Calculated properties

Within DFT (r2SCAN), Se-substituted In2O3 (Ia-3, 2.08% of O atoms replaced, dopant density 9.5×10²⁰ cm⁻³) (periodic array of neutral dopants, at the undoped r2SCAN lattice) (remark: not checked against measurements) is found to have a mean linear lattice strain if the cell were freed of 0.580 %, a linear lattice strain per dopant density of 6.08 Å³ and a calculated change in the band gap from the dopants' lattice strain alone of -0.099 eV.
Within DFT (r2SCAN), aluminum-doped ZnTe (F-43m) with a dopant concentration of 5.6×10²⁰ atoms/cm³ (3.12% of the zinc replaced) (periodic array of neutral dopants, at the undoped r2SCAN+rVV10 lattice) (remark: not checked against measurements; rough, as the carriers share unlike valleys) is found to have a mean linear lattice strain if the cell were freed of 0.240 %, a linear lattice strain per dopant density of 4.33 Å³ and a calculated change in the band gap from the dopants' lattice strain alone of -0.037 eV.
Within DFT (r2SCAN), bulk BP (F-43m) in which Ge substitutes for 6.25% of the B (N_Ge = 2.7×10²¹ cm⁻³) (periodic array of neutral dopants, at the undoped r2SCAN lattice) (remark: not checked against measurements) is found to have a mean linear lattice strain if the cell were freed of 1.218 %, a linear lattice strain per dopant density of 4.55 Å³ and a calculated change in the band gap from the dopants' lattice strain alone of 0.050 eV.
crystalline InGaZnO4 (R3m) containing 7.7×10²⁰ cm⁻³ of substitutional Sb on 6.25% of the Ga positions (crystal with Ga and Zn in separate layers, periodic array of neutral dopants, at the undoped r2SCAN lattice, site symmetry 3m) was studied in DFT (r2SCAN) (remark: not checked against measurements; another form is close in energy, and other methods may prefer it), where its mean linear lattice strain if the cell were freed equals 0.357 %.